GW (G0W0 from PBEsol) run on 3R-WS2 (R3m, no. 160), (0001) biaxial strain, ε = -1.5% finished: calculated electronic band gap = 1.33 eV; vs expt.: unstrained WS2 (3R, R3m): optical gap 2.07 eV
HSE06 run on ZrAlScO5 (Amm2, no. 38), under 6 GPa finished: calculated electronic band gap = 6.04 eV
LDA run on LaSbTe3 (P21/m, no. 11) finished: calculated electronic band gap = 0.00 eV
PBEsol run on ordered Pb3P0.5As1.5 (R-3m, no. 166), (0001) biaxial strain, ε = +1.5% finished: calculated electronic band gap = 0.00 eV